Ir₃Ge₇ [Im3̄m]
functional: r2SCAN, intrinsic part, bands filled at 300 K
r2SCAN spin Hall conductivity with spin polarization parallel to the spin current: 0 ħ/e S/cm
intrinsic spin Hall conductivity calculated with r²SCAN: 35 ħ/e S/cm

InAsSe [Pnma]
functional: r2SCAN+rVV10
κL along a at 300 K (BTE, r2SCAN): 4.16 W/(m K)
r2SCAN lattice thermal conductivity κL in the b direction at 300 K from the phonon Boltzmann equation: 10.81 W/(m K)
c-axis κ_lat at 300 K from first-principles Boltzmann transport (r²SCAN): 0.94 W/(m K)
phonon mean free path at 50% cumulative lattice thermal conductivity at 300 K (BTE, r2SCAN): 49.2 nm
r2SCAN-BTE orientationally averaged lattice thermal conductivity at 300 K in the isotopically pure limit: 5.34 W/(m K)
four-phonon scattering fraction for heat-carrying modes at 300 K from the Boltzmann transport equation with r2SCAN: 10.0 %

Hf₅K₄O₁₂ [P3̄m1]
functional: DD-r2SCANH with spin-orbit coupling
minimum direct energy gap less the fundamental gap with the dielectric-dependent hybrid DD-r²SCANH: 0.00 eV

In₃AsS₃ [R3m]
functional: G0W0 from r2SCAN (with r2SCAN's spin-orbit coupling added)
calculated Eg^dir (G0W0+SOC): 0.66 eV
calculated minimum direct gap minus fundamental gap from G0W0 with spin-orbit coupling: 0.00 eV